{"compound": "silver thiogallate (010)", "space_group": "Pmn2_1, no. 31", "system": "15.8 Å film", "method": "DFT-PBEsol", "electron work function [eV]": 5.1}
{"compound": "Rb2GeBr2I2", "space_group": "I4/mmm, no. 139", "method": "DFT-r2SCAN", "hole conductivity effective mass (directional harmonic mean) [mₑ]": 0.176}
{"compound": "WO2F2", "system": "Nb substituting for W in a sheet, 25% Nb", "method": "DFT-PBEsol", "vertical distance between the top and bottom atoms [Å]": 3.534, "mean dopant-site bond length (CN = 2) [Å]": 1.767, "ΔA_atom/A_atom [%]": 0.391}
{"compound": "Ga5AlAsSb5", "space_group": "Pm", "system": "neutral F interstitial, 24-atom cell", "method": "DFT-HSE06", "remark": "doubtful", "net magnetic moment of the simulation cell (spin only) [μB]": 0.500, "max. atomic spin moment m_s [μB]": 0.089}